First-principles data

Bi2 Mn1 Zr6 (No. 189) by DFT (LDA) (remark: doubtful: it includes the strain energy of another functional's geometry) → formation enthalpy -0.3 eV/atom
Sc4AgZn5 (P4/mmm), (110) surface, 9.3 Å film by HSEsol → density of states within about 0.2 eV of the Fermi energy 0.612 states/eV per atom
Hf6 Ir1 Sb2 (No. 157) by optB88-vdW → density of states within about 0.4 eV of the Fermi energy 0.650 states/eV per atom
F1 H3 K4 (No. 139), (100)-oriented surface, 13.7 Å film by hybrid DFT (HSE06) → film thickness measured between the outermost atomic centers 11.25 angstrom, shortest interatomic distance 2.680 angstrom
Ca1 P1 Pt3 (No. 107), (100)-oriented surface, 8.0 Å film by rev-vdW-DF2 → work function 4.2 eV
Ca3 O12 Sr1 Zr4 (No. 111) by hybrid DFT (HSE06) → crystal density 4.764 g/cc, average nearest-neighbor distance 2.162 angstrom, a 5.682 angstrom, c lattice constant 8.256 angstrom, average distance d_avg from Sr to the 8 nearest atoms 2.715 angstrom, average distance d_avg from Ca to the 8 nearest atoms 2.668 angstrom
Co1 Fe1 Mn2 (No. 160), (112̄0)-oriented surface, 7.3 Å film by DFT (r2SCAN) (remark: doubtful) → work function 3.9 eV
α-Ga₂O₃ (No. 167) by OFR2 (remark: doubtful: it includes the strain energy of another functional's geometry) → formation enthalpy -1.9 eV/atom; vs expt.: Ga2O3 (C2/m): formation enthalpy = -1080 kJ/mol (298 K)
Cl5 Cu1 Li4 (No. 160) by HISS → calculated largest Eg near the Fermi energy 4.445 eV, calculated E_gap (HOMO-LUMO) 4.445 eV
IrSn2Pb2 (Pnc2) by DFT (PBEsol) (remark: doubtful) → optical constant n at 589 nm 3.413, extinction coefficient at 589 nm 4.171
Se2 Te2 Ti1 Zr1, atomically thin sheet by DFT (r2SCAN) → work function 5.1 eV
P2 S6 Ti1 (No. 146), atomically thin sheet, 2 layers by DFT (LDA) → me* 2.73 m₀
Al1 Fe4 Hf1 (No. 216), neutral vacancy on the Hf sublattice, 24-atom cell, from the pure elements by hybrid DFT (HSE06) (remark: doubtful: it includes the strain energy of another functional's geometry) → energy of formation 2.7 eV
SrPt2B (P3212), N substituting for B, 1 in 9 by hybrid DFT (HSE06) → substitutional energy 1.7 eV
Zr5FePt2 (Pbam), (100) surface, 3.6 Å film by hybrid DFT (HSE06) → work function 3.0 eV
O5 Ta2 (No. 65), Ta-site Gd, 1 in 12 by hybrid DFT (HSE06) → calculated largest Eg near the Fermi energy 2.725 eV, calculated E_gap (HOMO-LUMO) 0.839 eV, total spin moment per cell 5 μ_B, largest local spin magnetic moment μ_spin 6.774 μ_B; vs expt.: undoped O5 Ta2 (phase not stated): band gap = 3.9 eV
Ca1 Ge1 N1 (No. 129), neutral vacancy on the Ge sublattice, 24-atom cell, from the pure elements by optB88-vdW (remark: doubtful: it includes the strain energy of another functional's geometry) → energy of formation 1.4 eV
In1 N3 Sc2 (No. 123) by DFT (r2SCAN) → calculated largest Eg near the Fermi energy 0.670 eV, calculated E_gap (HOMO-LUMO) 0.670 eV
Al1 Mo1 Rh2 (No. 123), (110)-oriented surface, 4.0 Å film by vdW-DF-cx → density of states within about 0.2 eV of the Fermi energy 1.104 states/eV per atom
Hg1 Po1 Se2 (No. 12), atomically thin sheet, 3 layers by HSEsol → calculated smallest valence-to-conduction band gap at the same k-point 1.185 eV
ThTlTe2Br (P21/m), (100) surface, 9.1 Å film by DFT (PBEsol) → γ_surf 0.1 J m⁻²
wolframite-type ScTaO4 (P2/c) by DD-PBE0 → calculated largest Eg near the Fermi energy 6.255 eV, calculated E_gap (HOMO-LUMO) 6.255 eV
In1 Ir1 Mg2 O6 (No. 146), neutral In-on-Ir antisite defect, 40-atom cell, from the pure elements by DFT (r2SCAN) (remark: not the ground state) → energy of formation -1.9 eV
Ga2 Ir1 Ti5 (No. 139) by DFT (r2SCAN) → density of states within about 0.4 eV of the Fermi energy 0.773 states/eV per atom